Simulation summary

When the reaction O-SiH2I* + H2O + H2O → O-SiH2(OH)* + HI + H2O (co-reactant's ligand exchange; following O-H* + SiH2I2 → O-SiH2I* + HI; the grafted Si is bonded to one O of the surface) on α-cristobalite SiO2(101) with 4.9 single silanols per nm² (1.63 nm² cell) is calculated with transition-state theory on ωB97M-V//r2SCAN+rVV10 with a CCSD(T) cluster correction (remark: r2SCAN+rVV10 missed its lab check on barriers; a higher saddle may lie on the way; the products lie above the transition state), the log₁₀ of the first-order rate constant for crossing the barrier from an intermediate, in s⁻¹, at 100 °C is 7.9, the log₁₀ of the first-order rate constant for crossing the barrier from an intermediate, in s⁻¹, at 200 °C is 9.2, the log₁₀ of the first-order rate constant for crossing the barrier from an intermediate, in s⁻¹, at 300 °C is 10.1 and the log₁₀ of the first-order rate constant for crossing the barrier from an intermediate, in s⁻¹, at 400 °C is 10.7.

When the reaction PH2* + H* → PH* + H2(g) (elimination from an adsorbed fragment; the group's H leaves with the other site's H) at two neighbouring rebonded atoms at a step's foot (Si-PH2 and Si-H) on otherwise H-terminated Si(001)-(2×1) with rebonded SB steps (surface cell area 4.73 nm²) is calculated with transition-state theory on rev-vdW-DF2//r2SCAN+rVV10 (remark: not checked against measurements; the saddle may be that of another motion), the log₁₀ of the first-order rate constant for barrier crossing at 400 °C, in s⁻¹ is -1.5, the log₁₀ of the first-order rate constant for barrier crossing at 600 °C, in s⁻¹ is 2.4, the log₁₀ of the first-order rate constant for barrier crossing at 800 °C, in s⁻¹ is 4.9 and the log₁₀ of the first-order rate constant for barrier crossing at 1000 °C, in s⁻¹ is 6.6.